Crystal  Symmetry  Theory  Result
CaPd₁₂B₄  Im3̄, No. 204  r²SCAN  Pd 4d PDOS per atom integrated over occupied states 9.3; occupied Pd 4d band centre relative to E_F -2.85 eV; B 2p PDOS per atom integrated over occupied states 2.3; occupied B 2p band centre relative to E_F -4.43 eV
C6H6N2O3  P-1  r2SCAN+rVV10  N 2p PDOS per atom integrated over occupied states 3.7; occupied N 2p band center relative to the valence band maximum -5.95 eV